Relaxed structures from a DFT study of the gas-phase protolysis Cu(dmap)2 + (CH3)2NNH2 → Cu(CH3N(CH3)NH)(dmap) + Hdmap; Hdmap: 1-dimethylamino-2-propanol, dmap: 1-dimethylamino-2-propoxide

They can include metastable forms and fragments. Learned potentials proposed many of the starting structures.

A free molecule (7 C, 1 Cu, 19 H, 3 N and 1 O atoms, doublet), relaxed in ωB97X-D3(BJ):
31
pbc="F F F"
Cu 0.015 0.442 0.358
C 1.435 -3.331 -0.026
H 1.19 -4.154 -0.72
H 2.406 -2.897 -0.317
H 1.541 -3.746 0.987
C 0.36 -2.244 -0.02
H -0.601 -2.739 0.26
O 0.676 -1.23 0.874
C 0.187 -1.671 -1.439
H 1.18 -1.368 -1.809
H -0.234 -2.414 -2.147
N -0.65 -0.456 -1.403
C -0.488 0.37 -2.599
H 0.571 0.637 -2.723
H -0.829 -0.161 -3.509
H -1.072 1.294 -2.484
C -2.066 -0.766 -1.183
H -2.628 0.172 -1.069
H -2.487 -1.342 -2.029
H -2.178 -1.355 -0.263
C -0.633 2.113 2.801
H -0.131 1.656 3.666
H -1.567 1.573 2.599
H -0.876 3.169 3.022
N 0.227 2.012 1.629
C 1.505 2.689 1.787
H 2.139 2.482 0.913
H 2.016 2.308 2.683
H 1.365 3.783 1.886
N -0.488 2.288 0.422
H 0.114 2.885 -0.145

The reactants' complex (12 C, 1 Cu, 32 H, 4 N and 2 O atoms, doublet), relaxed in ωB97X-D3(BJ):
51
pbc="F F F"
Cu -0.007 0.015 -0.016
C -0.542 0.1 -4.093
H 0.084 -0.246 -4.933
H -0.554 1.203 -4.089
H -1.573 -0.248 -4.258
C -0.035 -0.421 -2.747
H -0.015 -1.536 -2.818
O -0.855 0.003 -1.711
C 1.404 0.054 -2.5
H 1.423 1.151 -2.6
H 2.122 -0.371 -3.231
N 1.805 -0.265 -1.12
C 2.119 -1.686 -0.949
H 2.299 -1.884 0.117
H 1.279 -2.303 -1.289
H 3.02 -1.969 -1.528
C 2.937 0.537 -0.654
H 2.735 1.601 -0.831
H 3.06 0.375 0.426
H 3.869 0.264 -1.187
C 0.893 -1.022 3.883
H 0.42 -0.133 4.333
H 1.984 -0.894 3.947
H 0.609 -1.907 4.476
C 0.473 -1.156 2.42
H 0.948 -2.086 2.025
O 0.873 -0.042 1.682
C -1.049 -1.328 2.305
H -1.528 -0.474 2.806
H -1.407 -2.258 2.791
N -1.446 -1.287 0.887
C -1.292 -2.585 0.228
H -0.281 -2.977 0.402
H -2.023 -3.321 0.615
H -1.443 -2.453 -0.853
C -2.808 -0.785 0.694
H -3.558 -1.486 1.108
H -2.905 0.185 1.199
H -2.98 -0.65 -0.383
C -1.793 2.609 -0.356
H -2.655 1.966 -0.151
H -1.535 2.507 -1.417
H -2.061 3.66 -0.125
N -0.661 2.162 0.448
C 0.509 3.008 0.229
H 0.308 4.06 0.519
H 1.345 2.623 0.828
H 0.782 2.986 -0.836
N -1.024 2.12 1.826
H -0.313 1.525 2.257
H -0.959 3.059 2.223
